Task: estimate the scalar-relativistic r2SCAN result for an isolated pair of neutral Zn and Bi atoms (lowest electronic state found, spin-unrestricted).
Answer: expectation value of the S² operator with the atoms 0.35 Å apart 3.78, expectation value of the S² operator with the atoms 0.4 Å apart 1.76, expectation value of the S² operator with the atoms 0.45 Å apart 0.75, expectation value of the S² operator with the atoms 0.5 Å apart 0.76, expectation value of the S² operator with the atoms 0.6 Å apart 0.75 and expectation value of the S² operator with the atoms 0.7 Å apart 0.75

Q: What does scalar-relativistic r2SCAN give for the magnesium–iodine neutral-atom pair in isolation (lowest electronic state found, spin-unrestricted)?
A: The expectation value of the S² operator with the atoms 1.1 Å apart is 0.75, the expectation value of the S² operator with the atoms 1.2 Å apart is 0.75, the expectation value of the S² operator with the atoms 1.3 Å apart is 0.75, the expectation value of the S² operator with the atoms 1.4 Å apart is 0.75, the expectation value of the S² operator with the atoms 1.5 Å apart is 0.75 and the expectation value of the S² operator with the atoms 1.6 Å apart is 0.75.

Q: What does scalar-relativistic r2SCAN give for an isolated pair of neutral Mo and Ru atoms (lowest electronic state found, spin-unrestricted)?
A: The expectation value of the S² operator with the atoms 0.7 Å apart is 6.00, the expectation value of the S² operator with the atoms 0.8 Å apart is 2.03, the expectation value of the S² operator with the atoms 0.9 Å apart is 2.03, the expectation value of the S² operator with the atoms 1 Å apart is 2.03, the expectation value of the S² operator with the atoms 1.1 Å apart is 1.03 and the expectation value of the S² operator with the atoms 1.2 Å apart is 2.01.

Task: estimate the scalar-relativistic r2SCAN result for the phosphorus–iodine neutral-atom pair in isolation (lowest electronic state found, spin-unrestricted).
Answer: expectation value of the S² operator with the atoms 1.2 Å apart 2.01, expectation value of the S² operator with the atoms 1.3 Å apart 2.01, expectation value of the S² operator with the atoms 1.4 Å apart 2.01, expectation value of the S² operator with the atoms 1.5 Å apart 2.01, expectation value of the S² operator with the atoms 1.6 Å apart 2.01 and expectation value of the S² operator with the atoms 1.8 Å apart 2.01

Task: estimate the scalar-relativistic r2SCAN result for the argon–rhenium neutral-atom pair in isolation (lowest electronic state found, spin-unrestricted).
Answer: expectation value of the S² operator with the atoms 2.2 Å apart 8.78, expectation value of the S² operator with the atoms 2.4 Å apart 8.79, expectation value of the S² operator with the atoms 2.6 Å apart 8.79, expectation value of the S² operator with the atoms 2.8 Å apart 8.79, expectation value of the S² operator with the atoms 3 Å apart 8.79 and expectation value of the S² operator with the atoms 3.25 Å apart 8.79

Task: estimate the scalar-relativistic r2SCAN result for the hydrogen–hafnium neutral-atom pair in isolation (lowest electronic state found, spin-unrestricted).
Answer: expectation value of the S² operator with the atoms 0.3 Å apart 4.21, expectation value of the S² operator with the atoms 0.35 Å apart 4.16, expectation value of the S² operator with the atoms 0.4 Å apart 4.08, expectation value of the S² operator with the atoms 0.45 Å apart 3.96, expectation value of the S² operator with the atoms 0.5 Å apart 3.77 and expectation value of the S² operator with the atoms 0.6 Å apart 0.89

Task: estimate the scalar-relativistic r2SCAN result for an isolated pair of neutral Fe and Mo atoms (lowest electronic state found, spin-unrestricted).
Answer: expectation value of the S² operator with the atoms 0.6 Å apart 6.01, expectation value of the S² operator with the atoms 0.7 Å apart 2.08, expectation value of the S² operator with the atoms 0.8 Å apart 2.12, expectation value of the S² operator with the atoms 0.9 Å apart 2.18, expectation value of the S² operator with the atoms 1 Å apart 2.03 and expectation value of the S² operator with the atoms 1.1 Å apart 1.29

Q: What does scalar-relativistic r2SCAN give for the selenium–bromine neutral-atom pair in isolation (lowest electronic state found, spin-unrestricted)?
A: The expectation value of the S² operator with the atoms 1.3 Å apart is 0.75, the expectation value of the S² operator with the atoms 1.4 Å apart is 0.75, the expectation value of the S² operator with the atoms 1.5 Å apart is 0.75, the expectation value of the S² operator with the atoms 1.6 Å apart is 0.75, the expectation value of the S² operator with the atoms 1.8 Å apart is 0.75 and the expectation value of the S² operator with the atoms 2 Å apart is 0.75.

Q: What does scalar-relativistic r2SCAN give for the strontium–antimony neutral-atom pair in isolation (lowest electronic state found, spin-unrestricted)?
A: The expectation value of the S² operator with the atoms 1.3 Å apart is 0.75, the expectation value of the S² operator with the atoms 1.4 Å apart is 0.75, the expectation value of the S² operator with the atoms 1.5 Å apart is 0.75, the expectation value of the S² operator with the atoms 1.6 Å apart is 0.75, the expectation value of the S² operator with the atoms 1.8 Å apart is 0.75 and the expectation value of the S² operator with the atoms 2 Å apart is 0.76.

Q: What does scalar-relativistic r2SCAN give for the phosphorus–rubidium neutral-atom pair in isolation (lowest electronic state found, spin-unrestricted)?
A: The expectation value of the S² operator with the atoms 1.1 Å apart is 0.00, the expectation value of the S² operator with the atoms 1.2 Å apart is 0.00, the expectation value of the S² operator with the atoms 1.3 Å apart is 0.00, the expectation value of the S² operator with the atoms 1.4 Å apart is 0.00, the expectation value of the S² operator with the atoms 1.5 Å apart is 0.00 and the expectation value of the S² operator with the atoms 1.6 Å apart is 0.00.

Q: What does scalar-relativistic r2SCAN give for an isolated pair of neutral P and Tl atoms (lowest electronic state found, spin-unrestricted)?
A: The expectation value of the S² operator with the atoms 0.25 Å apart is 2.01, the expectation value of the S² operator with the atoms 0.3 Å apart is 0.00, the expectation value of the S² operator with the atoms 0.35 Å apart is 0.00, the expectation value of the S² operator with the atoms 0.4 Å apart is 2.00, the expectation value of the S² operator with the atoms 0.45 Å apart is 2.00 and the expectation value of the S² operator with the atoms 0.5 Å apart is 2.00.

Q: What does scalar-relativistic r2SCAN give for an isolated pair of neutral Cl and Sn atoms (lowest electronic state found, spin-unrestricted)?
A: The expectation value of the S² operator with the atoms 0.6 Å apart is 0.83, the expectation value of the S² operator with the atoms 0.7 Å apart is 0.76, the expectation value of the S² operator with the atoms 0.8 Å apart is 0.76, the expectation value of the S² operator with the atoms 0.9 Å apart is 0.76, the expectation value of the S² operator with the atoms 1 Å apart is 0.76 and the expectation value of the S² operator with the atoms 1.1 Å apart is 0.76.

Task: estimate the scalar-relativistic r2SCAN result for the helium–aluminum neutral-atom pair in isolation (lowest electronic state found, spin-unrestricted).
Answer: expectation value of the S² operator with the atoms 0.6 Å apart 0.78, expectation value of the S² operator with the atoms 0.7 Å apart 0.78, expectation value of the S² operator with the atoms 0.8 Å apart 0.77, expectation value of the S² operator with the atoms 0.9 Å apart 0.77, expectation value of the S² operator with the atoms 1 Å apart 0.77 and expectation value of the S² operator with the atoms 1.1 Å apart 0.77

Q: What does scalar-relativistic r2SCAN give for an isolated pair of neutral Sn and Ir atoms (lowest electronic state found, spin-unrestricted)?
A: The expectation value of the S² operator with the atoms 0.4 Å apart is 0.76, the expectation value of the S² operator with the atoms 0.45 Å apart is 1.12, the expectation value of the S² operator with the atoms 0.5 Å apart is 1.76, the expectation value of the S² operator with the atoms 0.6 Å apart is 0.75, the expectation value of the S² operator with the atoms 0.7 Å apart is 0.76 and the expectation value of the S² operator with the atoms 0.8 Å apart is 0.76.

Task: estimate the scalar-relativistic r2SCAN result for an isolated pair of neutral Se and Ba atoms (lowest electronic state found, spin-unrestricted).
Answer: expectation value of the S² operator with the atoms 0.7 Å apart 2.02, expectation value of the S² operator with the atoms 0.8 Å apart 2.00, expectation value of the S² operator with the atoms 0.9 Å apart 2.00, expectation value of the S² operator with the atoms 1 Å apart 2.00, expectation value of the S² operator with the atoms 1.1 Å apart 2.00 and expectation value of the S² operator with the atoms 1.2 Å apart 2.00

Q: What does scalar-relativistic r2SCAN give for the chlorine–bromine neutral-atom pair in isolation (lowest electronic state found, spin-unrestricted)?
A: The expectation value of the S² operator with the atoms 1.1 Å apart is 0.00, the expectation value of the S² operator with the atoms 1.2 Å apart is 0.00, the expectation value of the S² operator with the atoms 1.3 Å apart is 0.00, the expectation value of the S² operator with the atoms 1.4 Å apart is 0.00, the expectation value of the S² operator with the atoms 1.5 Å apart is 0.00 and the expectation value of the S² operator with the atoms 1.6 Å apart is 0.00.